Calculated properties

Formula & Case & Functional & H-Cl bond distance (bond that forms during the reaction) [Å] & Mayer bond order (MBO) of the H–Cl bond created during the reaction \\
\hline
pre-reactive complex for the protonolysis reaction Nb(CH₃)₃Cl₂ + N₂H₄ → Nb(NH₂NH)(CH₃)₃Cl + HCl in the gas phase & singlet & ωB97X-D3(BJ) & 2.65 & 0.02 \\